Task: estimate the r2SCAN result for La substituting for Ti in ramsdellite TiO2 (Pnma) (1 in 8).
Answer: net spin moment of the cell 1 μB and largest spin moment on one atom 0.452 μB

Task: estimate the HSE06+D3(BJ) result for BiSb3Te3 (C2/m).
Answer: computed gap between filled and empty levels 0.193 eV

Task: estimate the PBEsol result for BaLa2SnO6 (P21/c).
Answer: transverse speed of sound in a polycrystal 2.606 km/s and elastic Debye temperature 344.1 K

Task: estimate the r2SCAN+SOC result for the (100) facet of layered perovskite distrontium titanate (t_film = 7.7 Å).
Answer: ionization potential 4.1 eV

Q: What does r2SCAN give for the neutral hydrogen interstitial in Al3N2As (P63mc) (48-atom simulation cell)?
A: The density of states within about 0.4 eV of the Fermi level is 0.066 states/eV per atom.

Task: estimate the PBEsol result for ZrTa2Ir2Ga2 (R-3m).
Answer: bulk modulus 166 GPa

Task: estimate the HSE06 result for a neutral Ni vacancy (next to 2 Co, 3 Ni and 6 Si) in Co3Ni3Si4 (Pmm2) (30-atom cell, from the pure elements) (remark: doubtful: it includes the strain energy of another functional's geometry).
Answer: formation energy 1.6 eV

Task: estimate the r2SCAN result for Mg2AuGaSe4 (I-42m).
Answer: lattice constant a 5.959 Å and lattice constant c 11.39 Å